{"compound": "hexagonal NbPd₃", "space_group": "P6₃/mmc", "method": "r2SCAN meta-GGA", "reflectivity for light of wavelength 450 nm [%]": 62, "reflectivity for light of wavelength 550 nm [%]": 61, "reflectivity for light of wavelength 633 nm [%]": 64, "reflectivity for light of wavelength 650 nm [%]": 64}
{"compound": "rhombohedral Au₄Ca₃Sn", "space_group": "R-3m", "method": "r2SCAN meta-GGA", "reflectivity for light of wavelength 450 nm [%]": 62, "reflectivity for light of wavelength 550 nm [%]": 67, "reflectivity for light of wavelength 633 nm [%]": 66, "reflectivity for light of wavelength 650 nm [%]": 65}